HSE06 hybrid DFT gives Fe on Ga's site next to Ge on Ga's site in wurtzite GaN (space group P63mc) (charge +1, spin 5/2, about Cs symmetry, nucleus: Fe with 4 N at 1.95 to 2.01 Å, part of the defect and with the most spin) (remark: transition-metal guests' couplings missed their lab check; the orbital term is left out, and may be large) a principal value of A(⁵⁷Fe) closest to zero of -15.1 MHz, a principal component of the ⁵⁷Fe hyperfine tensor (second largest in magnitude) of -15.3 MHz, a largest-magnitude principal value of the ⁵⁷Fe hyperfine tensor of -15.4 MHz and a core-polarization contribution to the ⁵⁷Fe isotropic hyperfine coupling constant of -27.4 MHz.